Computed values

Y2S (P4/nmm) by r2SCAN+rVV10 => nearest neighbours (Y–S) 2.72 Å
Ba2Pt (P4_2/mnm) by r²SCAN => nearest neighbours (Ba–Pt) 3.15 Å
Ba2IrAu (P2_1/m) by r²SCAN => nearest neighbours (Ir–Ir) 2.44 Å, nearest neighbours (Au–Au) 2.93 Å, nearest neighbours (Ba–Ir) 3.10 Å
Ba4SbPCl2 (P2/m) by r2SCAN+rVV10 => nearest neighbours (Ba–P) 3.20 Å, nearest neighbours (Ba–Cl) 3.33 Å, nearest neighbours (Ba–Sb) 3.34 Å
Li4PdZrO6 (C2) by r²SCAN => nearest neighbours (Li–O) 2.01 Å, nearest neighbours (Pd–O) 2.02 Å, nearest neighbours (Zr–O) 2.10 Å
BaLaCuCmO5 (Cmmm) by r2SCAN+U => nearest neighbours (Cu–O) 1.93 Å, nearest neighbours (Cm–O) 2.32 Å, nearest neighbours (La–O) 2.36 Å, nearest neighbours (Ba–O) 2.92 Å
Ti2Ir2BiSb (Pm) by r²SCAN => nearest neighbours (Ti–Ir) 2.60 Å, nearest neighbours (Ir–Sb) 2.64 Å, nearest neighbours (Ir–Bi) 2.70 Å
ZrNbFe2 (Fm-3m) by r²SCAN => nearest neighbours (Nb–Fe) 2.71 Å, nearest neighbours (Zr–Fe) 2.71 Å